First-principles data

interstitial O near the interface of amorphous HfO2 on amorphous InGaZn4O7, 0.3 Å into the amorphous HfO2 from interface 2, bonded to 1 O at charge +2, bonded to 1 Hf + 1 In + 1 Zn at charge -2 | HSE06 (remark: one site in one model; the defect moves or rebonds away from this site) | net spin moment (charge state 0) 0.00 μB | length of the O atom's shortest bond, to Zn (charge state 0) 2.025 Å | intrinsic atomic orbital (IAO) charge of the O atom (charge state 0) -0.96 e